DFT results

## methylated amorphous SiO2 (a model of SiOCH), with 2.8 Si-CH3 and 1.4 OH per nm², Co(CO)3(NO) adsorbed on a full inhibitor layer of (dimethylamino)trimethylsilane (bound by SiMe3(NMe2) + H* → SiC3H9* + C2H7N; 0.7 per nm²), 1.45 nm² cell, gas at 10 Pa
transition-state theory on HSE06-D3(BJ)//r²SCAN+rVV10 results
remark: not checked against measurements; its electronic state is in doubt; one patch of a glass that a learned potential made; the slab may have a lower form; with estimated vibrations
log10 θ$_{mol}$,eq (fractional, non-reactive) at 250 °C: -8.1

## bare Co(0001) surface, HfCl4 adsorbed on a full inhibitor layer of trimethoxy(propyl)silane (bound by Si(nPr)(OMe)3 → SiC6H15O3* + ½ H2; 1.4 per nm²), less one molecule per cell,, supercell area 1.47 nm², p$_{gas}$ = 10 Pa
transition-state theory on r²SCAN+rVV10 results
remark: not checked against measurements; the inhibitors move aside, over an unknown barrier; with estimated vibrations
log10 θ$_{mol}$,eq (fractional, non-reactive) at 250 °C: 0.0

## bare W(110) surface, tricarbonyl(trimethylenemethane)ruthenium adsorbed on a full inhibitor layer of aniline (bound by aniline → C6H6N* + ½ H2; 2.7 per nm²), supercell area 1.48 nm², p$_{gas}$ = 10 Pa
transition-state theory on r²SCAN+rVV10 results
remark: not checked against measurements; with estimated vibrations
log10 θ$_{mol}$,eq (fractional, non-reactive) at 250 °C: -7.5

## Ge(100)-p(2×2) (bare surface, buckled dimers), (tert-butyl)phosphine adsorbed, supercell area 1.28 nm², p$_{gas}$ = 10 Pa
transition-state theory on rev-vdW-DF2//r²SCAN+rVV10 results
remark: this method missed its lab check on desorption
log10 θ$_{mol}$,eq (fractional, non-reactive) at 250 °C: -1.8

## clean TiN (100) facet, (cyclopentadienyl)tris(dimethylamido)zirconium adsorbed on a full inhibitor layer of aniline (bound by aniline → C6H6N* + ½ H2; 4.5 per nm²), supercell area 1.78 nm², p$_{gas}$ = 10 Pa
transition-state theory on optB88-vdW//r²SCAN+rVV10 results
remark: not checked against measurements; its electronic state is in doubt; with estimated vibrations
log10 θ$_{mol}$,eq (fractional, non-reactive) at 250 °C: -8.3

## a-HfO2 (6.7 OH nm⁻²) with adsorbed Mo(CO)5 formed from Mo(CO)6 by release of CO, H2 adsorbed, 1.19 nm² surface unit cell, gas-phase pressure of 10 Pa
transition-state theory on HSE06-D3(BJ)//r²SCAN+rVV10 results
remark: not checked against measurements; one patch of a glass that a learned potential made
log10 θ$_{mol}$,eq (fractional, non-reactive) at 250 °C: -7.7

## bare Cu(111) surface, HfCl4 adsorbed on a full inhibitor layer of phenol (bound by phenol → C6H5O* + ½ H2; 4.7 per nm²), supercell area 1.48 nm², p$_{gas}$ = 10 Pa
transition-state theory on optB88-vdW//r²SCAN+rVV10 results
remark: not checked against measurements; with estimated vibrations
log10 θ$_{mol}$,eq (fractional, non-reactive) at 250 °C: -8.4

## bare Ru(0001) surface, MoO2Cl2 adsorbed on a full inhibitor layer of butanal (bound by butanal → C4H7O* + ½ H2; 3.8 per nm²), supercell area 1.57 nm², p$_{gas}$ = 10 Pa
transition-state theory on rev-vdW-DF2//r²SCAN+rVV10 results
remark: not checked against measurements; with estimated vibrations
log10 θ$_{mol}$,eq (fractional, non-reactive) at 400 °C: -5.1

## a-Si$_3$N$_4$ slab terminated by NH$_2$ (4.3 nm⁻²) and NH (4.3 nm⁻²), triisobutylaluminium adsorbed, supercell area 2.33 nm², p$_{gas}$ = 10 Pa
transition-state theory on optB88-vdW//r²SCAN+rVV10 results
remark: not checked against measurements; one patch of a glass that a learned potential made; the slab has a lower form
log10 θ$_{mol}$,eq (fractional, non-reactive) at 250 °C: 0.0

## bare Mo(110) surface, H2 adsorbed on a full inhibitor layer of N,N-dimethylaniline (bound by PhNMe2 → C8H10N* + ½ H2; 2.0 per nm²), supercell area 1.54 nm², p$_{gas}$ = 10 Pa
transition-state theory on r²SCAN+rVV10 results
remark: this method missed its lab check on layers' densities and losses
log10 θ$_{mol}$,eq (fractional, non-reactive) at 250 °C: -7.3